Task: estimate the r2SCAN on r2SCAN+rVV10 geometries result for one Kr atom in a-SiBCN containing 8 at.% H (Si28B24N54C8H10 cell) (at one cell's bottleneck, in a ring of 8 Si, 3 B and 11 N atoms, centred 1.94 Å from the nearest atom of the undisturbed glass, closest contact Kr to H 2.37 Å) (remark: not checked against measurements; the glass is a bond-switching model; counted from a lower form of the glass).
Answer: percolation barrier for diffusion through the glass, measured from the deepest site 2.46 eV

Task: estimate the r2SCAN+rVV10 result for one N2 molecule in amorphous hydrogenated silicon carbonitride (a-SiCN:H) containing 21 at.% hydrogen (Si46N32C26H28 model) (at one cell's bottleneck, in a ring of 11 Si, 5 C and 6 N atoms, centred 1.77 Å from the nearest atom of the undisturbed glass, closest contact N to H 2.08 Å) (remark: not checked against measurements; the glass is a bond-switching model; for the intact gas, which may also react with the glass; counted from a lower form of the glass; the top is approximate, as no saddle converged).
Answer: percolation barrier for diffusion through the glass, measured from the deepest site 0.88 eV

Task: estimate the r2SCAN+rVV10 result for one Ar atom in a-Al2SiO5 (remark: not checked against measurements; a learned potential made the glass; in some cells counted from a lower form of the glass).
Answer: migration barrier from the lowest-energy site to the highest saddle point on the most favorable path through the glass, median across 5 simulation cells 3.15 eV and diffusion barrier height ΔE‡ + ΔZPE (highest point of the easiest path through the glass minus the lowest site, median of 5 cells) 3.17 eV